Simulation summary

zinc blende magnesium monosulfide / r²SCAN (remark: signs depend on the cell's orientation) / bare electronic contribution to r41: -0.41 pm/V
AlPO4 in I-4 / r²SCAN (remark: signs depend on the cell's orientation) / bare electronic contribution to r13: -0.11 pm/V / bare electronic contribution to r51: -0.11 pm/V
Be4Si2O7(OH)2 in Cmc2_1 / r²SCAN (remark: signs depend on the cell's orientation) / bare electronic contribution to r33: 0.09 pm/V